DFT results

At the ωB97M(2) with measured sublimation enthalpies level, the reaction Ru(PhEt)(chd)(g) → Ru(s) + PhEt(g) + C6H6(g) + H2(g) (PhEt: ethylbenzene, chd: 1,3-cyclohexadiene) (remark: the same calculation in ωB97M-V missed its lab check) shows an enthalpy of reaction at 298 K of -0.40 eV.

According to ωB97M(2) with measured sublimation enthalpies, the reaction Mo((CH3)3CN)2Cl2(g) + 1/2 O2(g) → Mo(s) + 2 CH3C(CH3)NH(g) + 1/2 C2H4(g) + CO(g) + 2 HCl(g) (remark: the same calculation in ωB97M-V missed its lab check) has an enthalpy of reaction at 298 K of 1.24 eV.

According to ωB97M(2) with measured sublimation enthalpies, the reaction Rh(C2H4)2(acac)(g) + 9/2 CH3OH(g) → Rh(s) + Hacac(g) + 9/2 HCHO(g) + 4 CH4(g) (Hacac: acetylacetone (enol), acac: acetylacetonate) (remark: the same calculation in ωB97M-V missed its lab check) has an enthalpy of reaction at 298 K of -0.06 eV.